Calculated properties

According to rVV10, Ga2TeS (P63mc) (+1.6% biaxial strain in the (0001) plane) has a calculated min. direct gap of 0.650 eV.